First-principles data

Within rev-vdW-DF2, CCHCHCC adsorbed on Ru(10-15) is found to have a shortest bond from adsorbate C to surface Ru of 2.01 Å, a longest C-C bond length within the adsorbate of 1.46 Å and a longest C-H bond length within the adsorbate of 1.10 Å.
acetone adsorbed on bare RuAl(110) (undissociated, 1.00 molecules/nm²) was studied in rev-vdW-DF2, where its shortest bond from adsorbate C to surface Ru equals 2.12 Å.
CH3NCH2 adsorbed at the Ru/Si-terminated (110) face of CsCl-type RuSi was studied in rev-vdW-DF2, where its shortest bond from adsorbate C to surface Ru equals 2.15 Å, its shortest bond from adsorbate N to surface Si equals 1.84 Å, its shortest bond from adsorbate N to surface Ru equals 2.25 Å, its C-H bond length within the adsorbate equals 1.10 Å and its C-N bond length within the adsorbate equals 1.47 Å.